Calculated properties

Task: estimate the r2SCAN result for the (101) surface of Ru2CuAl3 [P4/mmm] (11.4 Å film).
Answer: mean nearest-neighbour distance 2.497 Å, slab thickness between the outermost nuclei 10.18 Å and shortest nearest-neighbor distance 2.434 Å

Task: estimate the r2SCAN result for the (0001) face of MnFe2Ni2 [R-3m] (8.0 Å film).
Answer: mean nearest-neighbour distance 2.372 Å, slab thickness between the outermost nuclei 6.765 Å and shortest nearest-neighbor distance 2.230 Å

Task: estimate the r2SCAN result for the (110) face of TaRuAu [I4mm] (11.7 Å film).
Answer: mean nearest-neighbour distance 2.600 Å, slab thickness between the outermost nuclei 9.680 Å and shortest nearest-neighbor distance 2.461 Å

Q: What does PBEsol give for the (10-11) face of FeCo2Ni2 [R-3m] (4.2 Å film)?
A: The mean nearest-neighbour distance is 2.373 Å, the slab thickness between the outermost nuclei is 3.443 Å and the shortest nearest-neighbor distance is 2.354 Å.

Q: What does r2SCAN give for the (11-20) face of CoCuIn3 [P3m1] (8.8 Å film)?
A: The mean nearest-neighbour distance is 2.601 Å, the slab thickness between the outermost nuclei is 6.973 Å and the shortest nearest-neighbor distance is 2.538 Å.

Task: estimate the r2SCAN result for the (001) face of Nb2V2C3 [C2/m] (5.0 Å film).
Answer: mean nearest-neighbour distance 2.025 Å, slab thickness between the outermost nuclei 3.240 Å and shortest nearest-neighbor distance 1.926 Å

Q: What does PBEsol give for the (11-20) face of Eu2PI [R-3m] (8.5 Å film)?
A: The mean nearest-neighbour distance is 2.912 Å, the slab thickness between the outermost nuclei is 6.608 Å and the shortest nearest-neighbor distance is 2.793 Å.

Q: What does PBEsol give for the (101) face of Zr2TiGa2 [P4/mbm] (6.6 Å film)?
A: The mean nearest-neighbour distance is 2.671 Å, the slab thickness between the outermost nuclei is 5.314 Å and the shortest nearest-neighbor distance is 2.507 Å.

Q: What does r2SCAN give for the (100) face of Ag3Sn [I4/mmm] (4.2 Å film)?
A: The mean nearest-neighbour distance is 2.877 Å, the slab thickness between the outermost nuclei is 2.327 Å and the shortest nearest-neighbor distance is 2.865 Å.

Q: What does PBEsol give for a (100) film of Ba2MgF6 (about 8 Å thick (on the ordered crystal's own axes), with Br for the outermost F)?
A: The mean nearest-neighbour distance is 2.264 Å, the out-of-plane distance between the outermost atoms is 8.608 Å and the first-neighbor distance from a substitutional site to the film's host atoms is 3.064 Å.

Task: estimate the PBEsol result for a (0001) thin film of Fe2Al (about 10 Å thick ({111} on the underlying cubic axes), with Co for the outermost Fe).
Answer: mean nearest-neighbour distance 2.351 Å, out-of-plane distance between the outermost atoms 8.760 Å and first-neighbor distance from a substitutional site to the film's host atoms 2.221 Å

Q: What does r2SCAN give for the (110) face of CaYRh2 [P4/mmm] (9.5 Å film)?
A: The mean nearest-neighbour distance is 2.822 Å, the slab thickness between the outermost nuclei is 7.521 Å and the shortest nearest-neighbor distance is 2.721 Å.

Q: What does PBEsol give for a (101) thin film of Sr2BiF2 (about 8 Å thick (on the ordered crystal's own axes), with Cl for the outermost F)?
A: The mean nearest-neighbour distance is 2.669 Å, the out-of-plane distance between the outermost atoms is 7.510 Å and the first-neighbor distance from a substitutional site to the film's host atoms is 2.811 Å.

Task: estimate the r2SCAN result for the (010) surface of SrZrPdTe3 [P21/m] (6.2 Å film).
Answer: mean nearest-neighbour distance 2.817 Å, slab thickness between the outermost nuclei 5.592 Å and shortest nearest-neighbor distance 2.638 Å

Task: estimate the r2SCAN result for the (010) face of Ge3SiC [Cm] (5.5 Å film).
Answer: mean nearest-neighbour distance 2.087 Å, slab thickness between the outermost nuclei 4.756 Å and shortest nearest-neighbor distance 1.505 Å

Task: estimate the PBEsol result for the (100) face of Sr2In3Bi2 [C2/m] (11.2 Å film).
Answer: mean nearest-neighbour distance 3.200 Å, slab thickness between the outermost nuclei 9.243 Å and shortest nearest-neighbor distance 3.060 Å